{"compound": "a free-standing (001) film of 6 cation layers cut from polar orthorhombic (Pca21) ZrO2", "system": "polar axis c, 1×2 cell, with 2 × (OH⁻ added on the positive face and H⁺ added on the negative face), doped with 2 Gd for Zr and 1 O vacancy per 53 Å² cell, dopants in the middle layers", "method": "LDA on r²SCAN+rVV10 geometries", "remark": "not checked against measurements; the doped film is only metastable; includes a rearrangement of a face", "solution energy (taking up bixbyite Gd2O3 and giving off monoclinic ZrO2) [eV per Gd]": -0.172}